Calculated properties

formula  symmetry  method  result
monoclinic BiF6Tl3  C2/m  r2SCAN  splitting of the top two valence bands 1.19 eV
orthorhombic Ag4Zr  Pnma  r2SCAN  intraband plasma frequency 3.13 eV; Fermi velocity vF (rms) 3.87 ×10⁵ m/s; product of electrical resistivity ρ and carrier mean free path λ 21.9 ×10⁻¹⁶ Ω m²; minimum plasma frequency 2.86 eV; largest intraband plasma frequency 3.42 eV; ρλ product along the best axis 20.6 ×10⁻¹⁶ Ω m²
CoV2O6  P21/c  r2SCAN+U  modulus of rigidity (G) 51.5 GPa; modulus of elasticity 135 GPa; Poisson's ratio (μ) 0.31; D_calc 4.60 g/cm³; B 117 GPa; universal anisotropy index A^U 2.0
hexagonal Fe3GeHf2  P6_3/mmc  r2SCAN  DOS at the Fermi level 0.36 per eV per atom